Q: What does MACE-MPA-0 (machine-learned potential) give for LaH3 (Fm-3m) (+0.5% uniaxial strain along [110]) (remark: without LO-TO splitting)?
A: The highest zone-center phonon frequency is 958 cm⁻¹.

Q: What does PBEsol give for an isolated sheet of hafnium(IV) selenide (+1.6% equibiaxial in-plane strain) (remark: without LO-TO splitting)?
A: The highest zone-center phonon frequency is 218 cm⁻¹.

Task: estimate the PET-OMat-S+D3(BJ) (machine-learned potential) result for Zn2SeTe (P3m1) (+3% biaxial strain in the (0001) plane) (remark: without LO-TO splitting).
Answer: highest zone-center phonon frequency 206 cm⁻¹

Q: What does PBEsol give for LiCuS (F-43m) (remark: without LO-TO splitting)?
A: The highest zone-center phonon frequency is 390 cm⁻¹.

Task: estimate the PBE result for NaLiNb2Se6 (R3) (remark: without LO-TO splitting).
Answer: highest zone-center phonon frequency 270 cm⁻¹

Task: estimate the PET-MAD-S 1.6 (machine-learned potential) result for osmium ruthenium arsenide (OsRuAs4) (P2/m, monoclinic) (remark: without LO-TO splitting).
Answer: highest zone-center phonon frequency 313 cm⁻¹

Task: estimate the MEAM (force field) result for Co3Cu4 (R-3m) (remark: without LO-TO splitting).
Answer: highest zone-center phonon frequency 231 cm⁻¹

Task: estimate the PET-MAD-S 1.6 (machine-learned potential) result for B2NP (R3m, rhombohedral) (remark: without LO-TO splitting).
Answer: highest zone-center phonon frequency 1010 cm⁻¹

Q: What does SevenNet-0 (machine-learned potential) give for the Ni-Ag-Cu-In compound NiAgCu2In2 (P-6m2, hexagonal) (remark: without LO-TO splitting)?
A: The highest zone-center phonon frequency is 200 cm⁻¹.

Q: What does PBEsol give for ordered TiSi0.5Ge0.5 (P2/m, monoclinic) (biaxially strained by +3% in the (001) plane, cell otherwise fixed) (remark: without LO-TO splitting)?
A: The highest zone-center phonon frequency is 313 cm⁻¹.

Task: estimate the r²SCAN result for GaAlNP (P3m1, trigonal) (+0.8% biaxial strain parallel to (0001)) (remark: without LO-TO splitting).
Answer: highest zone-center phonon frequency 715 cm⁻¹

Task: estimate the PBEsol result for ScBiO2Se (I4mm, tetragonal) (remark: without LO-TO splitting).
Answer: highest zone-center phonon frequency 512 cm⁻¹